Simulation summary

Calculations on TiGeSi in F222 with r2SCAN meta-GGA yield a DOS within ~0.2 eV of E_F of 0.341 states/eV per atom.
With DFT-LDA, we obtain for ScGeSbTe4 in R3m (remark: doubtful) a DOS within ~0.2 eV of E_F of 0.078 states/eV per atom.
Calculations on a 2D sheet of Sn2S3Se (in the W2S3Se lattice) with DFT-LDA yield a DOS within ~0.2 eV of E_F of 0.261 states/eV per atom.
Calculations on ScNbSb2Cl2 in P-6m2 (in the ScNbAs2Cl2 lattice) with PBE+D3(BJ) yield a DOS within ~0.2 eV of E_F of 0.648 states/eV per atom.
Calculations on MnCoNi2 in Pmmm (-1.6% equibiaxial strain in (001)) with GGA-PBEsol (remark: not the ground state) yield a DOS within ~0.2 eV of E_F of 1.330 states/eV per atom, a mean Fermi velocity ⟨v_F⟩ of 1.945 10⁵ m/s, a spin polarization near the Fermi level of 7.71 %, a highest spin magnetic moment among all atomic sites of 2.366 Bohr magnetons, a strain energy E_s of 8.072 meV atom⁻¹ and an average in-plane stress (tensile positive) of -7.149 GPa.
With vdW-DF-cx, we obtain for MgAg6 in I4/mmm a DOS within ~0.2 eV of E_F of 0.281 states/eV per atom.
With GGA-PBE, we obtain for Ti6GaSb in P-6m2 (at 2.5 GPa) a DOS within ~0.2 eV of E_F of 1.012 states/eV per atom.
With DFT-LDA, we obtain for Cr2In in I4/mmm (+1.8% shear strain between [100] and [001]) a DOS within ~0.2 eV of E_F of 0.929 states/eV per atom, a mean Fermi velocity ⟨v_F⟩ of 2.806 10⁵ m/s, a strain energy E_s of 1.342 meV atom⁻¹ and a τ of 1.723 GPa.